Calculated properties

Formula, Space group, Functional, Remark, Mixing energy relative to SrGe₂Br₆ and SrGe₂I₆ in the C2/m structure [meV/atom]
SrGe2I3Br3, Cm, rev-vdW-DF2, -, 1.546
SrGe₂I₅Br, Cm, rev-vdW-DF2, -, 15.76
SrGe₂IBr₅, Cm, DFT (LDA), doubtful: it includes the strain energy of another functional's geometry, 0.780